First-principles data

We ran HSE06@PBE on perovskite potassium magnesium trifluoride (Pm3̄m, no. 221) and found that its calculated smallest direct gap is 9.833 eV.
We ran PBE0 on ordered Cd₀.₅Hg₀.₅S (P3m1, no. 156) and found that its calculated smallest direct gap is 1.926 eV.
Experiment gives unstrained GaAs (sphalerite, F-43m) a band gap of 1.43 eV (at Γ). When gallium(III) arsenide (+2.4% uniaxial strain along [110]) is calculated with PBE, the calculated smallest direct gap is 0.225 eV.
When Al3P2As (I-4m2) (on the lattice of Ga3P2As) is calculated with HSE06@PBE, the calculated smallest direct gap is 2.568 eV.